compound, case, theory, remark, result
amorphous InGaZnO4 (cooled at 3 K/ps), "In atom (bonded to 5 O; to 6 O without the defect; 2.69 Å from the defect) at an O vacancy holding one H (charge +1; as H on metal; the missing O was bonded to 3 In and 1 Zn; nearest metals Zn at 2.0 Å, In at 2.0 Å, In at 2.7 Å, In at 3.1 Å and Ga at 3.3 Å)", HSE06 on r2SCAN geometries, "such values missed their lab check, which had only other elements; a learned potential made the glass", quadrupole coupling C_Q of ¹¹⁵In -136 MHz
"amorphous multicomponent oxide with In, Ga and Zn cations in a mole ratio of 2:1:1", "In atom (neighbours O at 2.09, 2.16, 2.17, 2.24 and 2.33 Å; H at 1.88 Å; nearest metal Ga at 3.07 Å; 1.88 Å from the defect) at interstitial H (charge -1; as H on metal; nearest metals In at 1.9 Å, In at 1.9 Å, In at 2.9 Å, Zn at 3.3 Å and Ga at 3.4 Å)", HSE06 on r2SCAN geometries, "such values missed their lab check, which had only other elements; a learned potential made the glass; usually not the lowest form at this charge", quadrupole coupling C_Q of ¹¹⁵In -154 MHz; field-gradient asymmetry η 0.12